Calculated properties

1. β-Rb2CO3 [Pnma]: r²SCAN mass per unit volume 3.45 g/cm³, formation energy with respect to competing phases -282 meV/atom, energy of cohesion 4.80 eV per atom; vs expt.: Rb2CO3 (P21/c): density = 3.545 g/cm³
2. CsTmSiS4 [P212121]: HSE06 mass per unit volume 4.03 g/cm³, formation energy with respect to competing phases -23 meV/atom; vs expt.: CsTmSiS4 (phase not stated): density = 4.12 g/cm³ (X-ray density, orthorhombic)
3. monoclinic Nb4 O18 Sr2 Ti3 [P2_1/c, no. 14]: r²SCAN mass per unit volume 4.90 g/cm³, formation energy with respect to competing phases 37 meV/atom, energy of cohesion 6.66 eV per atom
4. InNb2S4 [Imm2]: r2SCAN+rVV10 mass per unit volume 4.67 g/cm³, formation energy with respect to competing phases 31 meV/atom, energy of cohesion 5.19 eV per atom, electronic density of states at the Fermi level N(E_F) 0.37 per eV per atom
5. cubic Bi1 Ni1 Se1 [P2_13, no. 198]: r2SCAN+rVV10 mass per unit volume 9.69 g/cm³, formation energy with respect to competing phases -1 meV/atom, energy of cohesion 3.64 eV per atom, electronic density of states at the Fermi level N(E_F) 0.46 per eV per atom
6. rhombohedral Ag3 P2 Tl3 [R-3m, no. 166]: r2SCAN+rVV10 mass per unit volume 8.73 g/cm³, energy of cohesion 2.87 eV per atom, electronic density of states at the Fermi level N(E_F) 0.06 per eV per atom
7. monoclinic Hf1 O4 V1 [P2/c, no. 13]: r2SCAN+U mass per unit volume 7.90 g/cm³, formation energy with respect to competing phases 10 meV/atom
8. orthorhombic Bi1 Br1 Se2 Sn1 [Pnma, no. 62]: r2SCAN+rVV10 mass per unit volume 6.11 g/cm³, formation energy with respect to competing phases 33 meV/atom, energy of cohesion 3.12 eV per atom
9. tetragonal silicon(IV) oxide (SiO2) [I-42d, no. 122]: r²SCAN mass per unit volume 2.23 g/cm³, formation energy with respect to competing phases 6 meV/atom, energy of cohesion 6.47 eV per atom; vs expt.: SiO2 (hexagonal): density = 2650 kg/m³, or 2.65 g/cm³ (298 K); SiO2 (phase not stated): cohesive energy = 1864.9 kJ/mol, or 6.4428 eV per atom (enthalpy of atomisation at 298 K)
10. tetragonal Bi1 Nb1 Ti2 [P4/mmm, no. 123]: GGA-PBEsol mass per unit volume 8.96 g/cm³, formation energy with respect to competing phases -14 meV/atom, electronic density of states at the Fermi level N(E_F) 0.77 per eV per atom
11. monoclinic O5 Ti2 V1 [C2/c, no. 15]: r2SCAN+U mass per unit volume 4.40 g/cm³, formation energy with respect to competing phases 11 meV/atom
12. orthorhombic indium(II) sulfide: r2SCAN+rVV10 mass per unit volume 5.11 g/cm³, formation energy with respect to competing phases -35 meV/atom, energy of cohesion 3.55 eV per atom; vs expt.: density = 5.18 g/cm³